Computed values

formula	symmetry	system	method	result	lab value
hexagonal Dy₃Ni₁₃B₂	P6/mmm, No. 191	-	DFT-r2SCAN	mass density 9.43 g/cm3; energy relative to competing phases 3 meV/atom; density of states at the Fermi level 0.51 per eV per atom	-
tetragonal Be₆BPO₄N₄	P-42m, No. 111	-	r²SCAN+rVV10	mass density 3.21 g/cm3; energy relative to competing phases 40 meV/atom; E_coh per atom 6.09 eV/atom	-
Ni5Co3O16	R-3m	-	DFT-r2SCAN	mass density 4.99 g/cm3; energy relative to competing phases 72 meV/atom; E_coh per atom 4.36 eV/atom; density of states at the Fermi level 0.23 per eV per atom	-
monoclinic TlLa₄AlTiTa₄O₂₀	P2₁, No. 4	-	DFT-r2SCAN	mass density 7.43 g/cm3; energy relative to competing phases 54 meV/atom; E_coh per atom 7.00 eV/atom	-
tetragonal Mg₁₀Ni₃Pt₂₇	I4/m, No. 87	-	DFT-r2SCAN	mass density 15.82 g/cm3; energy relative to competing phases 30 meV/atom; E_coh per atom 5.18 eV/atom; density of states at the Fermi level 0.77 per eV per atom	-
tetragonal Ba₂Sc₈Ni₇Sb₈S₂	P-4m2, No. 115	-	DFT-PBEsol	mass density 6.23 g/cm3; energy relative to competing phases 28 meV/atom; density of states at the Fermi level 0.10 per eV per atom	-
orthorhombic Ta₃Pd₆Hg₂	Immm, No. 71	-	r²SCAN+rVV10	mass density 14.21 g/cm3; energy relative to competing phases 22 meV/atom; E_coh per atom 5.19 eV/atom; density of states at the Fermi level 0.51 per eV per atom	-
NiPtGe2	Pmn21	-	DFT-r2SCAN	mass density 11.06 g/cm3; energy relative to competing phases 24 meV/atom; E_coh per atom 4.88 eV/atom; density of states at the Fermi level 0.30 per eV per atom	-
hexagonal close-packed Zn	-	-	r²SCAN+rVV10	mass density 7.71 g/cm3; E_coh per atom 1.68 eV/atom; density of states at the Fermi level 0.177 per eV per atom	density 7.13 g/cm³ (at STP), cohesive energy 1.3 eV per atom (hcp, 298 K)
Zr24N31	Pm	-	DFT-r2SCAN	mass density 6.32 g/cm3; energy relative to competing phases 37 meV/atom; E_coh per atom 6.97 eV/atom; density of states at the Fermi level 0.09 per eV per atom	-
trigonal CaMgSnTe₃	P3m1, No. 156	-	r²SCAN+rVV10	mass density 5.19 g/cm3; energy relative to competing phases 51 meV/atom; E_coh per atom 3.51 eV/atom	-
Ni2Ir3Pt3	P4/nmm	-	DFT-r2SCAN	mass density 19.24 g/cm3; energy relative to competing phases 18 meV/atom; E_coh per atom 6.03 eV/atom; density of states at the Fermi level 0.93 per eV per atom	-
orthorhombic NaInTe	Pnma, No. 62	-	DFT-r2SCAN	mass density 4.64 g/cm3; energy relative to competing phases 110 meV/atom; E_coh per atom 2.54 eV/atom	-
orthorhombic BaLa₂O₄	Cmc2₁, No. 36	-	r²SCAN+rVV10	mass density 6.40 g/cm3; E_coh per atom 6.54 eV/atom	-
rhombohedral BaTiF₆	R-3, No. 148	-	DFT-r2SCAN	mass density 4.42 g/cm3; E_coh per atom 5.47 eV/atom	-
rhombohedral Hf₄TaC₅	R-3m, No. 166	-	DFT-r2SCAN	mass density 13.02 g/cm3; energy relative to competing phases 12 meV/atom; E_coh per atom 8.17 eV/atom; density of states at the Fermi level 0.18 per eV per atom	-
orthorhombic NdAsO₃	Pnma, No. 62	-	DFT-r2SCAN	mass density 5.79 g/cm3; energy relative to competing phases 113 meV/atom	-
PbCu4Au3O12	Cmmm	-	DFT-r2SCAN	mass density 9.06 g/cm3; energy relative to competing phases 55 meV/atom; E_coh per atom 3.62 eV/atom; density of states at the Fermi level 0.37 per eV per atom	-
sodalite-type LaB₃C₃	-	-	DFT-r2SCAN	mass density 5.81 g/cm3; energy relative to competing phases 306 meV/atom; E_coh per atom 6.61 eV/atom	-
cubic Au₃In₇	Im-3m, No. 229	-	DFT-r2SCAN	mass density 9.77 g/cm3; energy relative to competing phases 87 meV/atom; E_coh per atom 2.89 eV/atom; density of states at the Fermi level 0.44 per eV per atom	-
Pt2InGa	P21/m	-	DFT-r2SCAN	mass density 13.04 g/cm3; energy relative to competing phases -16 meV/atom; E_coh per atom 4.83 eV/atom; density of states at the Fermi level 0.24 per eV per atom	-
monoclinic MnFeSi₂As₂	C2/m, No. 12	-	DFT-r2SCAN	mass density 5.34 g/cm3; energy relative to competing phases 225 meV/atom; E_coh per atom 3.90 eV/atom; density of states at the Fermi level 0.24 per eV per atom	-
rhombohedral Mg₃WO₆	R3, No. 146	-	DFT-r2SCAN	mass density 5.58 g/cm3; energy relative to competing phases 20 meV/atom; E_coh per atom 5.78 eV/atom	-
trigonal Mg₂Sn₇Te₁₀	P-3m1, No. 164	-	DFT-r2SCAN	mass density 5.67 g/cm3; energy relative to competing phases 48 meV/atom; E_coh per atom 2.95 eV/atom; density of states at the Fermi level 0.39 per eV per atom	-
tetragonal ThGeO₄	I4₁/amd, No. 141	-	DFT-r2SCAN	mass density 7.09 g/cm3; energy relative to competing phases -9 meV/atom; E_coh per atom 6.55 eV/atom	density 7.16 g/cm³ (zircon (β), X-ray density)
ZnGaPS	Pmn21	-	DFT-r2SCAN	mass density 4.12 g/cm3; energy relative to competing phases 27 meV/atom; E_coh per atom 3.39 eV/atom	-
triclinic La₈Sc₈SbAsSe₁₂S₈Br₂	P1, No. 1	-	DFT-r2SCAN	mass density 4.97 g/cm3; energy relative to competing phases 47 meV/atom; E_coh per atom 5.30 eV/atom	-
monoclinic Mo₆Ni₃GaN₂	P2₁, No. 4	-	DFT-r2SCAN	mass density 9.55 g/cm3; energy relative to competing phases 26 meV/atom; E_coh per atom 5.29 eV/atom; density of states at the Fermi level 0.51 per eV per atom	-
orthorhombic BiGe₄Te₅	Immm, No. 71	-	r²SCAN+rVV10	mass density 6.86 g/cm3; energy relative to competing phases 121 meV/atom; E_coh per atom 3.13 eV/atom; density of states at the Fermi level 0.37 per eV per atom	-
anglesite (PbSO4)	Pnma	-	DFT-r2SCAN	mass density 6.30 g/cm3; energy relative to competing phases -141 meV/atom; E_coh per atom 4.44 eV/atom	density 6.29 g/cm³ (orthorhombic, 298 K), cohesive energy 2390.4 kJ/mol (298.15 K, atomisation enthalpy at 298 K)
zircon-type ScPO₄	I4₁/amd, No. 141	-	DFT-r2SCAN	mass density 3.69 g/cm3; energy relative to competing phases -151 meV/atom; E_coh per atom 6.29 eV/atom	density 3.7 g/cm³ (tetragonal)
orthorhombic BaYScSn₂Se	Pmmn, No. 59	ISPIN = 1	r²SCAN+rVV10	mass density 5.71 g/cm3; E_coh per atom 4.65 eV/atom; density of states at the Fermi level 0.444 per eV per atom	-